{"formula": "reaction Pd(OH)(g) + e⁻ → Pd(g) + OH⁺(g) + 2e⁻", "xc": "B2GP-PLYP-D3(BJ)//ωB97X-D3(BJ)", "remark": "not checked against measurements", "minimum energy thermochemically required for the reaction at 0 K [eV]": 15.13}
{"formula": "electron-induced dipolar dissociation of gaseous GeHBr3 into Br⁻ and GeHBr2⁺", "xc": "PBE0-D3(BJ)//ωB97X-D3(BJ)", "remark": "not checked against measurements", "minimum energy thermochemically required for the reaction at 0 K [eV]": 7.95}
{"formula": "the gas-phase dissociative ionization e⁻ + Co(allyl)(CO) → Co(CO)⁺ + allyl + 2 e⁻", "xc": "ωB97M-V//ωB97X-D3(BJ)", "remark": "not checked against measurements; unsure, as CCSD(T) disagrees", "minimum energy thermochemically required for the reaction at 0 K [eV]": 9.26}
{"formula": "gas-phase negative ion formation via e⁻ + HfClBr → HfCl + Br⁻", "xc": "CCSD(T)//ωB97X-D3(BJ)", "remark": "not checked against measurements", "minimum energy thermochemically required for the reaction at 0 K [eV]": 1.20}
{"formula": "process e⁻ + RhH(PF3)4 → RhH(PF3)3⁻ + PF3 (DEA, gas phase)", "xc": "r²SCAN-D4//ωB97X-D3(BJ)", "remark": "not checked against measurements", "minimum energy thermochemically required for the reaction at 0 K [eV]": -0.63}
{"formula": "the gas-phase ion-pair formation e⁻ + HfCl3(NiPr2) → HfCl3⁻ + NiPr2⁺ (rearranged) + e⁻", "xc": "PBE0-D3(BJ)//ωB97X-D3(BJ)", "remark": "not checked against measurements", "minimum energy thermochemically required for the reaction at 0 K [eV]": 8.17}
{"formula": "the gas-phase dissociative electron attachment e⁻ + SeHPh → SeH⁻ + Ph", "xc": "CCSD(T)//ωB97X-D3(BJ)", "remark": "not checked against measurements", "minimum energy thermochemically required for the reaction at 0 K [eV]": 1.05}
{"formula": "the gas-phase dissociative ionization e⁻ + MnOBr2 → MnBr2 + O⁺ + 2 e⁻", "xc": "PBE0-D3(BJ)//ωB97X-D3(BJ)", "remark": "not checked against measurements; the double hybrid and the other functionals disagree", "minimum energy thermochemically required for the reaction at 0 K [eV]": 16.12}
{"formula": "gas-phase dissociative electron attachment e⁻ + SiMe(OEt)2 → Si(OEt)2 + CH3⁻", "xc": "B2GP-PLYP-D3(BJ)//ωB97X-D3(BJ)", "remark": "not checked against measurements", "minimum energy thermochemically required for the reaction at 0 K [eV]": 1.73}
{"formula": "gas-phase dissociative ionization e⁻ + InF3(thf) → InF3⁺ + THF + 2 e⁻", "case": "thf: tetrahydrofuran", "xc": "B2GP-PLYP-D3(BJ)//ωB97X-D3(BJ)", "remark": "not checked against measurements", "minimum energy thermochemically required for the reaction at 0 K [eV]": 14.56}
{"formula": "gas-phase EI fragmentation pathway NH2Br + e⁻ → NHBr + H⁺ + 2e⁻", "xc": "r²SCAN-D4//ωB97X-D3(BJ)", "remark": "not checked against measurements", "minimum energy thermochemically required for the reaction at 0 K [eV]": 17.33}
{"formula": "the gas-phase dissociative ionization e⁻ + ZrOI2 → ZrOI⁺ + I + 2 e⁻", "xc": "B2GP-PLYP-D3(BJ)//ωB97X-D3(BJ)", "remark": "not checked against measurements; includes a large, rough spin-orbit shift", "minimum energy thermochemically required for the reaction at 0 K [eV]": 10.76}
{"formula": "electron-induced dipolar dissociation of gaseous Ta(O)H into O⁻ and TaH⁺", "xc": "PBE0-D3(BJ)//ωB97X-D3(BJ)", "remark": "not checked against measurements; a ground state's spin is unsure", "minimum energy thermochemically required for the reaction at 0 K [eV]": 13.83}
{"formula": "gas-phase dissociative ionization e⁻ + GaH2(NHMe) → GaH(NHMe) + H⁺ + 2 e⁻", "xc": "r²SCAN-D4//ωB97X-D3(BJ)", "remark": "not checked against measurements", "minimum energy thermochemically required for the reaction at 0 K [eV]": 16.98}
{"formula": "gas-phase dissociative electron attachment e⁻ + InMe2(O2CH) → InMe2⁻ + O2CH", "xc": "r²SCAN-D4//ωB97X-D3(BJ)", "remark": "not checked against measurements", "minimum energy thermochemically required for the reaction at 0 K [eV]": 3.20}
{"formula": "gas-phase dissociative electron attachment e⁻ + BH(OMe) → BH⁻ + OCH3", "xc": "ωB97M-V//ωB97X-D3(BJ)", "remark": "not checked against measurements", "minimum energy thermochemically required for the reaction at 0 K [eV]": 4.86}
{"formula": "electron-induced dipolar dissociation of gaseous CHCl2Br into H⁻ and CCl2Br⁺", "xc": "PBE0-D3(BJ)//ωB97X-D3(BJ)", "remark": "not checked against measurements", "minimum energy thermochemically required for the reaction at 0 K [eV]": 11.15}
{"formula": "the gas-phase ion-pair formation e⁻ + SiCl3(acac) → SiCl3⁺ + acac⁻ + e⁻", "case": "acac: acetylacetonato", "xc": "PBE0-D3(BJ)//ωB97X-D3(BJ)", "remark": "not checked against measurements", "minimum energy thermochemically required for the reaction at 0 K [eV]": 9.25}
{"formula": "gas-phase dissociative ionization e⁻ + GaH3(NCMe) → GaH3⁺ (as loosely held pieces) + MeCN + 2 e⁻", "case": "NCMe: acetonitrile", "xc": "CCSD(T)//ωB97X-D3(BJ)", "remark": "not checked against measurements", "minimum energy thermochemically required for the reaction at 0 K [eV]": 10.88}
{"formula": "electron-induced dipolar dissociation of gaseous TiCl(NH2)2 into Cl⁻ and Ti(NH2)2⁺", "xc": "B2GP-PLYP-D3(BJ)//ωB97X-D3(BJ)", "remark": "not checked against measurements", "minimum energy thermochemically required for the reaction at 0 K [eV]": 7.89}
{"formula": "gas-phase EI fragmentation pathway PtBr(CO)2 + e⁻ → Pt(CO)2 + Br⁺ + 2e⁻", "xc": "PBE0-D3(BJ)//ωB97X-D3(BJ)", "remark": "not checked against measurements", "minimum energy thermochemically required for the reaction at 0 K [eV]": 13.48}
{"formula": "HfO⁺ formation from gas-phase HfOI (e⁻ + HfOI → HfO⁺ + I + 2e⁻)", "xc": "PBE0-D3(BJ)//ωB97X-D3(BJ)", "remark": "not checked against measurements", "minimum energy thermochemically required for the reaction at 0 K [eV]": 10.72}
{"formula": "gas-phase ion-pair formation e⁻ + EtNH2 → NHEt⁺ (rearranged) + H⁻ + e⁻", "case": "parent molecule: ethylamine", "xc": "ωB97M-V//ωB97X-D3(BJ)", "remark": "not checked against measurements", "minimum energy thermochemically required for the reaction at 0 K [eV]": 8.71}
{"formula": "the gas-phase ion-pair formation e⁻ + NsBu2 → CH3CH2CH(CH3)N⁺ (rearranged) + CH3CHCH2CH3⁻ + e⁻", "case": "parent molecule: di-sec-butylaminyl radical", "xc": "PBE0-D3(BJ)//ωB97X-D3(BJ)", "remark": "not checked against measurements", "minimum energy thermochemically required for the reaction at 0 K [eV]": 9.48}